Computed values

Crystal; Case; Theory; Remark; Result
amorphous mixed oxide of indium, gallium and zinc in the atomic proportions 2:1:1; O atom (bonded to 4 In at 2.14 to 2.38 Å), defect-free, quenched sample 8; r2SCAN with semicore states; "such values missed their lab check; a learned potential made the glass"; ¹⁷O quadrupolar coupling constant C_Q 2.84 MHz
amorphous Ga-Zn oxide (Ga:Zn = 2:1); "O atom (bonded to 2 Ga and 1 Zn; 1.63 Å from the defect) at an O vacancy with one H 3.4 Å away (charge +1; as H on metal; the missing O was bonded to 2 Ga and 1 Zn; the metals nearest to the vacant site are Ga at 1.7 Å, Ga at 2.0 Å, Zn at 2.1 Å, Ga at 3.3 Å and Zn at 3.4 Å)"; r²SCAN; "such values missed their lab check; a learned potential made the glass"; "¹⁷O quadrupolar coupling constant C_Q 5.73 MHz; quadrupolar asymmetry 0.24"
amorphous oxide of In and Ga in the atomic ratio 2:1; "O atom (bonded to 1 In and 2 Ga; 3.35 Å from the defect) at interstitial H (charge +1; as a hydroxyl; nearest metals Ga at 2.6 Å, In at 2.7 Å, In at 2.8 Å, In at 2.8 Å and Ga at 3.1 Å)"; HSE06 on r2SCAN geometries; "such values missed their lab check; a learned potential made the glass"; ¹⁷O quadrupolar coupling constant C_Q 6.27 MHz
amorphous oxide of In and Ga in the atomic ratio 1:1; "O atom (bonded to 1 In and 2 Ga; 3.55 Å from the defect) at an O vacancy (charge +2; the missing O was bonded to 2 In and 1 Ga; nearest metals In at 2.1 Å, In at 2.7 Å, Ga at 3.0 Å, Ga at 3.0 Å and Ga at 3.2 Å)"; LAK on r2SCAN geometries; "such values missed their lab check; a learned potential made the glass; includes a lasting rearrangement of the glass"; ¹⁷O quadrupolar coupling constant C_Q 4.92 MHz